Ag4Zn8In (Pmm2) / DFT-r2SCAN / 400–700 nm absorption cross section per volume of a sphere in water in the small-particle limit: 12 μm²/μm³ / 700–1350 nm absorption cross section per volume of a sphere in water in the small-particle limit: 2.5 μm²/μm³
intermetallic SrMg2In9 (No. 123) / DFT-r2SCAN / 400–700 nm absorption cross section per volume of a sphere in water in the small-particle limit: 6.8 μm²/μm³ / 700–1350 nm absorption cross section per volume of a sphere in water in the small-particle limit: 1.2 μm²/μm³
intermetallic MgAu2In (No. 225) / DFT-r2SCAN / 400–700 nm absorption cross section per volume of a sphere in water in the small-particle limit: 7.9 μm²/μm³ / 700–1350 nm absorption cross section per volume of a sphere in water in the small-particle limit: 2.3 μm²/μm³
Hf4AlAsN2 (No. 187) / DFT-r2SCAN / 400–700 nm absorption cross section per volume of a sphere in water in the small-particle limit: 14 μm²/μm³ / 700–1350 nm absorption cross section per volume of a sphere in water in the small-particle limit: 4.8 μm²/μm³